Calculated properties

## ordered CoGe<sub>0.25</sub>Si<sub>0.75</sub> (R3, rhombohedral)
PBEsol results
lattice constant a: 6.271 Å
lattice constant c: 7.732 Å
density: 7.428 g/cm³
mean distance to the nearest neighbour: 2.320 Å
shortest distance from Si to its first shell of neighbours: 2.309 Å
longest distance from Si to its first shell of neighbours: 2.773 Å

## SbAl<sub>3</sub>N<sub>2</sub>P<sub>2</sub> (Pm, monoclinic), under an applied pressure of 20 GPa
PBEsol results
lattice constant a: 4.912 Å
lattice constant b: 2.993 Å
lattice constant c: 6.836 Å
density: 4.840 g/cm³
mean distance to the nearest neighbour: 1.966 Å
mean distance from the Al site to its first shell of neighbours: 1.835 Å

## Y11Co4Bi9 (Cmmm)
PBE results
lattice constant a: 14.09 Å
lattice constant b: 21.43 Å
lattice constant c: 4.085 Å

## ordered PtS<sub>0.75</sub>Se<sub>1.25</sub> (P3m1, trigonal), (0001) in-plane biaxial strain of -1.6%
PBE+D3(BJ) results
lattice constant a: 3.641 Å
lattice constant c: 19.43 Å
density: 9.463 g/cm³
mean distance to the nearest neighbour: 2.457 Å
shortest distance from S to its first shell of neighbours: 2.419 Å
longest distance from S to its first shell of neighbours: 2.420 Å